Computed values

- RhMoNb2 [No. 123], (0 0 1) surface, top layer Rh, then Nb: DFT-r2SCAN work function φ 4.3 eV
- InLa2 [No. 187], (10-10) surface, top layer a half layer of La, then LaIn: DFT-r2SCAN average surface energy 0.88 J/m², mean direction-averaged surface stress (tensile positive) 0.8 N/m
- GaInCu2S4 [No. 82], N atom occupying a S lattice site: r²SCAN with HSE06 band edges no. of unpaired electrons for defect charge 0 1, no. of unpaired electrons for defect charge -1 0.00
- La(Cu0.75Rh0.25)2Si2 [No. 139], chemically disordered alloy: DFT-r2SCAN E_form -0.7 eV atom⁻¹
- GaSr6N5 [No. 193], (0001) surface, top layer a half layer of Sr, then 2 N, from the bulk band edges: DFT-r2SCAN (remark: The ionisation energy lies outside the usual range, so it may be wrong) electron affinity χ 1.8 eV
- orthorhombic lanthanum scandate [No. 62], Mg atom occupying a Sc lattice site, in the growth that favours it most: r²SCAN with HSE06 band edges E_form (E_F at midgap) -0.73 eV
- Ti5C4N [No. 166], (10-11) surface, top layer N, then Ti and, on the other side, top layer Ti, then C, Ti, C, Ti, C, Ti and C: DFT-r2SCAN average surface energy 4.03 J/m², mean direction-averaged surface stress (tensile positive) -0.6 N/m
- CuLa2CsSe4 [No. 63], (1 0 0) surface, top layer CuLa2CsSe4, then CuLa2CsSe4, from the bulk band edges: DFT-HSE06 electron affinity χ 2.9 eV
- WCoLa3O6S3 [No. 176], Mg atom occupying a La lattice site: r²SCAN with HSE06 band edges (remark: further charges may be stable) (0/-1) thermodynamic transition level above the valence band edge 0.60 eV, (0/-1) thermodynamic transition level below the conduction band edge 1.38 eV
- Al3GaO6 [No. 148], Mg atom occupying a Ga lattice site: DFT-HSE06 (remark: further charges may be stable) (0/-1) thermodynamic transition level above the valence band edge 0.77 eV, (0/-1) thermodynamic transition level below the conduction band edge 6.12 eV
- Ga6Cr2Zr3 [No. 59], (0 1 1) surface, top layer Ga, then ZrGa and, on the other side, top layer 2 Cr, then Ga: DFT-r2SCAN average surface energy 1.58 J/m², mean direction-averaged surface stress (tensile positive) 1.9 N/m
- Sr2ZnSbN [P21/m], (001) surface, ending in Sr over Sb, from the bulk band edges: r²SCAN+rVV10 ionization potential (IP) 2.5 eV
- InPtLa [No. 189], (10-10) surface, top layer La, then Pt: DFT-r2SCAN work function φ 2.9 eV
- Ca2SrO3 [No. 164], interstitial O: r²SCAN with HSE06 band edges (+1/0) thermodynamic transition level above the valence band edge 0.60 eV, (+1/0) thermodynamic transition level below the conduction band edge 4.40 eV, (0/-2) thermodynamic transition level above the valence band edge 3.13 eV, (0/-2) thermodynamic transition level below the conduction band edge 1.88 eV
- calcium fluoride [No. 225], vacancy–F defect pair (V_Ca–F_i): DFT-HSE06 (0/-1) thermodynamic transition level above the valence band edge 1.43 eV, (0/-1) thermodynamic transition level below the conduction band edge 8.02 eV, (-1/-2) thermodynamic transition level above the valence band edge 2.69 eV, (-1/-2) thermodynamic transition level below the conduction band edge 6.76 eV
- Cu2ZnSn0.625Ge0.375S4 [No. 82], chemically disordered alloy: DFT-r2SCAN ⟨d_NN(Sn–S)⟩ 2.43 Å, ⟨d_NN(Ge–S)⟩ 2.27 Å
- NiLa2BaO5 [No. 71], (1 0 0) surface, top layer NiLa2BaO5, then NiLa2BaO5, from the bulk band edges: DFT-HSE06 electron affinity χ 0.8 eV
- zircon-type ZrSiO4, H_i diffusion, q=+1: RPA+ on r²SCAN's orbitals (remark: this method missed its lab check) E_m along [0 0 1] 0.47 eV
- chromium trichloride [No. 148]: DFT-HSE06 calculated monolayer bandgap E_g 4.09 eV
- InRuEr2 [No. 123], (1 0 0) surface, top layer a half layer of Er, then RuIn: DFT-r2SCAN directionally averaged tensile surface stress 0.7 N/m
- C54 TiGe2 [Fddd], (010) surface, ending in Ge over Ti: DFT-r2SCAN displacement of surface germanium atoms away from the middle of the slab -0.13 Å
- potassium germanyl phosphate [No. 33], Cl atom occupying an O lattice site, site 4a at 0.23 0.55 0.69, in the growth that favours it most: r²SCAN with HSE06 band edges (remark: further charges may be stable) formation energy (charge +1, Fermi level at VBM) -1.47 eV
- Ga7ScN8 [No. 8], (0 0 1) surface, top layer Ga2N2, then ScGaN2, from the bulk band edges: DFT-HSE06 electron affinity χ 3.4 eV
- Hf5S8 [No. 166], (10-11) surface, top layer a half layer of S, then 2 Hf and, on the other side, top layer a half layer of S, then 3 Hf: DFT-r2SCAN average surface energy 0.88 J/m², mean direction-averaged surface stress (tensile positive) 1.3 N/m
- indium disilicate [No. 12], O vacancy, site 2c at 0 0 0.5, in the growth that favours it most: r²SCAN with HSE06 band edges (remark: further charges may be stable) formation energy (charge +2, Fermi level at VBM) -5.04 eV, formation energy (charge 0, Fermi level at VBM) 2.41 eV
- InNi2Tb2 [No. 65], (1 1 0) surface, top layer a half layer of In, then Ni: DFT-r2SCAN γ_surf 1.6 J/m²
- o-silicon diphosphide [No. 55], P vacancy, site 4g at 0.17 0.3 0, in the growth that favours it most: r²SCAN+rVV10 with HSE06 band edges (remark: further charges may be stable) formation energy (charge +1, Fermi level at VBM) 2.07 eV, formation energy (charge 0, Fermi level at VBM) 2.62 eV, formation energy (charge -1, Fermi level at VBM) 3.74 eV
- AlInN2 [No. 33], Mn atom occupying an In lattice site: r²SCAN with HSE06 band edges spectral width of the emission at room temperature (h⁺ capture, initial q = 0) 0.45 eV
- GaSr2SiP [No. 11], Li atom occupying a Sr lattice site, site 2e at 0.18 0.25 0.4: r²SCAN+rVV10 with HSE06 band edges (0/-1) thermodynamic transition level above the valence band edge 0.01 eV, (0/-1) thermodynamic transition level below the conduction band edge 0.43 eV
- Dy2OS2 [Pnma], Mn on Dy's site, site 4c at 0.16 0.25 0.76: r²SCAN with HSE06 band edges (remark: 4f levels left out) (+1/0) thermodynamic transition level above the valence band edge 0.94 eV, (+1/0) thermodynamic transition level below the conduction band edge 2.19 eV, (0/-1) thermodynamic transition level above the valence band edge 1.24 eV, (0/-1) thermodynamic transition level below the conduction band edge 1.89 eV
- K2PtBr4 [P4/mmm], (100) surface, ending in half a plane of K over 2 Br: r²SCAN+rVV10 calculated surface bandgap E_g 1.65 eV
- sphalerite-type cadmium telluride, Cd vacancy: DFT-HSE06 net spin moment at charge 0 0 μ_B, net spin moment at charge -2 0 μ_B